Q: What does PBEsol give for SiC (space group F-43m) (in shear on (001) along [100], other stresses relaxed)?
A: The true shear stress (at 1.4% shear strain) is 3.41 GPa, the true shear stress (at 3.5% shear strain) is 8.50 GPa, the true shear stress (at 7% shear strain) is 16.9 GPa, the true shear stress (at 10.5% shear strain) is 25.0 GPa, the true shear stress (at 14% shear strain) is 32.5 GPa and the true shear stress (at 17.5% shear strain) is 38.9 GPa.

Q: What does DD-PBE0 on HSE06 geometries give for Ga on Hf's site next to a vacancy of O in HfZrO4 (space group Pc) (polar orthorhombic phase, Hf and Zr in alternate (001) planes, charge +2, spin 1/2, on the O site with 2 Hf and 1 Zr at a mean 2.11 Å, about C1 symmetry, nucleus: Ga with 5 O at 1.88 to 2.12 Å, part of the defect, 2.01 Å from the atom with the most spin)?
A: The net spin on the atom (in its Voronoi cell) is -0.009 electrons.

Q: What does rev-vdW-DF2 give for atomic O coadsorbed with 1.2 preadsorbed C$_6$H$_6$ per nm² on Mo(321) (supercell area of 1.67 nm²) (remark: this method missed its lab check on clean surfaces)?
A: The formation energy (against H2O(g) and H2(g)) is -1.97 eV.

Task: estimate the HSE06 on r2SCAN geometries result for indium mononitride (InN) (space group P6$_3$mc, No. 186) (wurtzite-type, sheared along [1-100] on (0001) with the remaining stresses relaxed to zero) (remark: on a coarse k-mesh that may miss the band edges).
Answer: band gap (at r2SCAN's highest stress) 0.19 eV

Task: estimate the harmonic transition-state theory on RPBE//rev-vdW-DF2 result for H$_2$O* + F* -> HF* + OH* on Pt (111) (remark: a lower minimum lies just before the saddle; the saddle is mainly another motion than the bond's breaking).
Answer: log10 of the forward rate constant in s⁻¹ (200 °C, per site at unit coverages) 11.4, log10 of the forward rate constant in s⁻¹ (300 °C, per site at unit coverages) 11.3 and log10 of the forward rate constant in s⁻¹ (400 °C, per site at unit coverages) 11.2

Q: What does HSE06 on r2SCAN geometries give for silicon-doped c-BN (F-43m) (Si on 1.56% of N sites, 1.3×10²¹ Si atoms per cm³) (ordered neutral dopants, r2SCAN lattice parameters of the pristine host, site symmetry 3m, spin-orbit coupling neglected) (remark: not checked against measurements; another form is close in energy, and other methods may prefer it)?
A: The shift of the valence band edge on doping (aligned at the host's cores) is -0.181 eV, the spectral weight kept by the valence band edge is 82 %, the share of the valence band edge on Si is 1.1 %, the spin splitting of the valence band edge (minority minus majority) is 0.029 eV, the shift of the conduction band edge on doping (aligned at the host's cores) is -0.004 eV and the spectral weight kept by the conduction band edge is 98 %.

Q: What does B3LYP-D4/C-PCM give for the second activated complex formed when an aqueous OH⁻ ion cleaves the silicon–oxygen bond of the SiO$_2$ model compound Si(OH)$_3$-OSiH$_3$ (6 further explicit waters, etchant at 1 mol/L, associative path; at this point: Si-O breaks)?
A: The Si-O distance (bond to the leaving group) is 2.268 Å and the magnitude of the imaginary frequency is 198 cm-1.

Q: What does HISS give for an O vacancy near the interface of SiO2 on Si(111) (5.3 Å into the amorphous SiO2 from interface 1, at a site bonded to 2 Si, Fermi level at the VBM of Si, against O2 molecules) (remark: one site in one model; not checked against measurements)?
A: The formation energy (charge 0) is 6.01 eV.

Q: What does r2SCAN with half a core hole give for the mean spectrum of 8 random O atoms in amorphous InGaO_x (In/Ga = 2/1) (defect-free quenched configuration #2, spectral broadening 1 eV, measured ZnO peak used as the energy calibration standard) (remark: such values missed their lab check; a learned potential made the glass)?
A: The onset of the O K-edge absorption (where the cross-section reaches 0.25 Mb) is 531.83 eV, the centroid of the O K-edge absorption (over 528 to 548 eV) is 538.75 eV, the peak energy of the O K-edge absorption (1st of 2 peaks) is 534.5 eV and the peak energy of the O K-edge absorption (2nd of 2 peaks) is 538.5 eV.

Task: estimate the r2SCAN result for diffusion of the interstitial F along the (112)[1-10] symmetric tilt grain boundary in C11b MoSi2 (remark: not checked against measurements; some host atoms leave their sites in the lowest form; not relaxed in its magnetic state).
Answer: migration barrier (along [11-1]) 1.50 eV, migration barrier in the easiest direction minus the bulk's 1.04 eV and migration barrier in the easiest direction minus the bulk's, plus the segregation energy -2.04 eV

Task: estimate the r2SCAN+rVV10 result for a short-circuited Ti(0001)/wurtzite ZnO(0001)/Ti(0001) capacitor (N = 8 cation planes, hexagonal close-packed Ti strained to the film, monodomain) (remark: not checked against measurements; an electrode reconstructed; an interface reacted; carriers spilled into the film in r2SCAN+rVV10, so barriers and fields reflect a pinned band edge, not the interface).
Answer: out-of-plane electric field in the film (negative if it opposes the polarization) 3.9 MV/cm

Task: estimate the harmonic transition-state theory on optB88-vdW//rev-vdW-DF2 result for Ni(CO)$_4$* + O* -> Ni(CO)$_3$* + CO$_2$* on Ni (111) (remark: the same calculation in rev-vdW-DF2 missed its lab check on barriers; the barrier may be far too high, as the path may not begin at the reactant's lowest pose; the path's real top is probably higher; only an estimate, as no saddle converged).
Answer: log10 of the backward rate constant in s⁻¹ (300 °C, per site at unit coverages) 3.3

Q: What does r2SCAN on HSE06 geometries give for a Bi-for-Si substitution in β-trisilicon tetranitride (charge -2, spin 1/2, about Cs symmetry, nucleus: Si with 4 N at 1.67 to 1.77 Å, 2.92 Å from the atom with the most spin, mean of 2 alike)?
A: The net spin on the atom (in its Voronoi cell) is 0.020 electrons.

Q: What does HSE06 ΔSCF give for an O atom (bonded to 4 Zr at 2.15 to 2.33 Å; 2.3 Å from the defect's centre; 5.9 Å into the amorphous ZrO2 from the interface) at an O vacancy (charge 0; 5.7 Å into the amorphous ZrO2 from the interface) in a stack of amorphous ZrO$_2$ on an amorphous Al$_2$O$_3$ substrate (remark: atoms' shifts narrowly missed their lab check; one small model of the interface; includes a wider rearrangement of the stack)?
A: The core-level O 1s binding-energy shift (relative to the same atom without the defect) is 0.02 eV.

Q: What does optB88-vdW//rev-vdW-DF2 give for the reaction Ni(CH2CHCH2)(Cp)* → Ni(Cp)* + CH2CHCH2* on Si-terminated NiSi2(111) precovered with 5.2 I per nm² (supercell area of 1.15 nm²) (remark: the same calculation in rev-vdW-DF2 missed its lab check on clean surfaces' barriers; any barrier to entering the layer is left out)?
A: The energy of the transition state relative to the gas-phase reactant is -0.53 eV.

Task: estimate the r2SCAN molecular dynamics result for a primary knock-on tellurium atom in diantimony tritelluride (Sb$_2$Te$_3$) (tetradymite, CN = 3 (Sb), 140-atom cell, T = 0 K, r2SCAN+rVV10 cell parameters, knock-on direction ≈3° off [0001] and 53° off the line to a bonded neighbour, straight path missing the Te atom 3.8 Å ahead by 2.3 Å).
Answer: farthest excursion of the struck atom (after a recoil of 6.91 eV) 2.48 Å, farthest excursion of the struck atom (after a recoil of 8.29 eV) 2.80 Å, farthest excursion of the struck atom (after a recoil of 9.95 eV) 3.12 Å, farthest excursion of the struck atom (after a recoil of 10.9 eV) 3.27 Å and farthest excursion of the struck atom (after a recoil of 11.9 eV) 3.40 Å

Q: What does r2SCAN+rVV10 give for the Ir(111)/w-Al$_{0.67}$Sc$_{0.33}$N(0001)/Ir(111) capacitor in short circuit (8 cation planes thick, ordered alloy with zigzag chains of the rarer cation, fcc Ir strained to fit the film, abrupt single-domain model, polarized from bottom to top, with one N moved from the film's outermost layer into the electrode at the bottom interface, one per 55 Å², neutral cell, planes counted from the interface that the polarization points away from) (remark: not checked against measurements)?
A: The out-of-plane polar cation-anion offset in cation plane 7 is 0.53 Å and the out-of-plane polar cation-anion offset in cation plane 8 is 0.54 Å.

Q: What does HSE06-D3(BJ)//r2SCAN+rVV10 give for the reaction O-GaCl2* + H → O-GaCl* + HCl (ligand's removal by a hydrogen atom; following O-H* + GaCl3 → O-GaCl2* + HCl; the grafted Ga is bonded to one O and one OH of the surface) on α-cristobalite SiO2(101) with 4.9 single silanols per nm² (1.63 nm² cell) (remark: not checked against measurements)?
A: The adsorption energy before reaction (negative if bound) is -0.05 eV, the reaction energy (from the separated reactants to the separated products) is 0.04 eV, the reaction energy (from the separated reactants to the adsorbed products, before desorption) is -0.37 eV and the desorption energy of the gaseous product is 0.41 eV.

Q: What does HSE06 give for a Cd-for-Ga substitution in zinc blende gallium monoarsenide (ground-state structure at each charge state q)?
A: The relaxation volume (charge -1, Fermi level at the valence band top) is 9.6 Å³, the relaxation volume (charge -1, Fermi level at the conduction band bottom) is -9.2 Å³, the slope of the formation energy with tensile biaxial strain in the (001) plane (charge -1, Fermi level at the valence band top) is -49 meV/% and the slope of the formation energy with tensile strain under uniaxial stress along [110] (charge -1, Fermi level at the valence band top) is -24 meV/%.

Task: estimate the r2SCAN+rVV10 on rescaled r2SCAN geometries result for a F interstitial in vanadium(IV) carbide (VC) (space group Fm-3m, No. 225) (ground-state site, kick-out geometry with F on the C site, F neighbors: 6 V and 4 C, matrix C shifted off-lattice, F source gas: F$_2$) (remark: not checked against measurements; run without spin, though r2SCAN would give the crystal moments).
Answer: solution energy (without zero-point energy) -0.09 eV and solution energy (with zero-point energy from r2SCAN) -0.07 eV

Q: What does r2SCAN+rVV10//rev-vdW-DF2 give for the reaction Ni(tmeda)Cl2* → Ni(CH3N(CH3)CH2CHN(CH3)CH3)Cl2* + H* on Ni/Si-terminated NiSi(010) (axes b < a < c) (tmeda: tetramethylethylenediamine) (remark: the same calculation in rev-vdW-DF2 missed its lab check; the surface itself rearranges; may be bound too weakly, as this method favours another spin; the path may rise further; a lower path, on which other bonds change too, may exist; it probably has a faster way to split; only an estimate, as no saddle converged; further bonds break past the saddle)?
A: The activation barrier from the adsorbed reactant is 1.50 eV and the energy of the transition state relative to the gas-phase reactant is -1.08 eV.

Task: estimate the RPBE//rev-vdW-DF2 result for the reaction Si2Cl6* → 2 SiCl3* on Si-terminated TaSi2(10-12) precovered with 6.5 Br per nm² (1.53 nm² cell) (remark: the surface itself rearranges; the layer rearranges into a higher form than its reference, and a lower one may exist; further bonds break past the saddle).
Answer: energy of the transition state relative to the gas-phase reactant 5.01 eV and energy of the transition state less that on the clean surface, both relative to the gas 3.35 eV

Q: What does r2SCAN on HSE06 geometries give for an Y-for-Ti substitution paired with an Y-for-Ti substitution in anatase (titanium(IV) oxide) (charge -1, spin 1/2, about C1 symmetry, nucleus: O with 3 Ti at 1.93 to 1.97 Å, 2.76 Å from the atom with the most spin, mean of 2 alike)?
A: The quadrupole coupling eQVzz/h of ¹⁷O is -0.96 MHz and the net spin on the atom (in its Voronoi cell) is 0.027 electrons.

Q: What does r2SCAN give for an I interstitial in titanium disilicide (TiSi$_2$) (space group Cmcm, No. 63) (lowest-energy site, I kicks out Si and occupies its site, I coordinated by 6 Ti and 9 Si, host Si displaced off-lattice) (remark: rough, from a coarse k-mesh)?
A: The relaxation volume is 33.8 Å³.